Computed values

When the etch step (*O)SiF3 + HF(g) + HF(g) → *OH + HF(g) + SiF4(g) (HF breaking the last Si-O back bond, with a second HF as the proton's relay; once the site has reacted with 2 HF) on amorphous SiO2 with 4.1 OH per nm² (at a site where one Si atom starts bonded to F at 1.57, F at 1.57, F at 1.57, O at 1.59 Å, 1.45 nm² cell) is calculated with transition-state theory on rev-vdW-DF2//r2SCAN+rVV10 (remark: r2SCAN+rVV10 missed its lab check on barriers; a higher saddle may lie on the way; a lower path may exist; one patch of a glass that a learned potential made; one site of one small amorphous model; the surface is metastable, as it has a lower form), the base-10 logarithm of the forward rate constant in s⁻¹ at 25 °C, with the adsorbed state as the initial state is -10.3, the base-10 logarithm of the forward rate constant in s⁻¹ at 250 °C, with the adsorbed state as the initial state is -1.0 and the base-10 logarithm of the forward rate constant in s⁻¹ at 600 °C, with the adsorbed state as the initial state is 4.0. We ran transition-state theory on HSE06-D3(BJ)//r2SCAN+rVV10 with a ωB97M-V cluster correction on the reaction NH3(g) → NH2* + H* (dissociative adsorption) at the two atoms of one dimer (bare Si and bare Si) on otherwise Cl-passivated Si(001)-(2 × 1) surface (2.36 nm² supercell) (remark: r2SCAN+rVV10 missed its lab check on barriers) and found that its log_10 k(400 °C) for barrier crossing by the adsorbed reactant (k in s⁻¹) is 4.4, its log_10 k(600 °C) for barrier crossing by the adsorbed reactant (k in s⁻¹) is 6.4, its log_10 k(800 °C) for barrier crossing by the adsorbed reactant (k in s⁻¹) is 7.6 and its log_10 k(1000 °C) for barrier crossing by the adsorbed reactant (k in s⁻¹) is 8.5.